## monoclinic zirconium oxide, tantalum at the zirconium position next to a hydrogen interstitial defect (Ta_Zr–H_i), charge -1, spin 1/2, about C1 symmetry, nucleus: Ta with 1 H at 1.81 Å and 7 O at 2.07 to 2.32 Å, part of the defect and with the most spin
HSE06 results
remark: transition-metal guests' couplings missed their lab check; much of the isotropic part may be the PAW potential's error; the PAW potential made test molecules' isotropic parts too large; the orbital term is left out, and may be large; the isotropic part lacks core polarization; in a test radical the isotropic part was over 25% off the all-electron value
¹⁸¹Ta hyperfine matrix eigenvalue with the smallest absolute value: -401 MHz
intermediate-magnitude principal value of the ¹⁸¹Ta hyperfine coupling tensor: -455 MHz
principal ¹⁸¹Ta hyperfine coupling constant (largest in magnitude): -629 MHz

## monoclinic HfO2 in P21/c, Ba on Hf's site next to Ta on Hf's site, charge 0, spin 1/2, about C1 symmetry, nucleus: Ta with 7 O at 1.85 to 2.24 Å, part of the defect, 4.68 Å from the atom with the most spin
HSE06 results
remark: transition-metal guests' couplings missed their lab check; this charge is never the stable one; the PAW potential made test molecules' isotropic parts too large; the isotropic part lacks core polarization; in a test radical the isotropic part was over 25% off the all-electron value
¹⁸¹Ta hyperfine matrix eigenvalue with the smallest absolute value: -0.47 MHz
intermediate-magnitude principal value of the ¹⁸¹Ta hyperfine coupling tensor: -0.72 MHz
principal ¹⁸¹Ta hyperfine coupling constant (largest in magnitude): -0.81 MHz